First-principles data

Q: What does r²SCAN give for RhPd3Pt3 (R-3)?
A: The Rh atomic magnetic moment μ(Rh) is 1.24 Bohr magnetons, the Pd atomic magnetic moment μ(Pd) is 0.38 Bohr magnetons and the Pt atomic magnetic moment μ(Pt) is 0.45 Bohr magnetons.

Q: What does r²SCAN give for UOs4P12 (Im-3)?
A: The U atomic magnetic moment μ(U) is 2.16 Bohr magnetons and the Os atomic magnetic moment μ(Os) is -0.03 Bohr magnetons.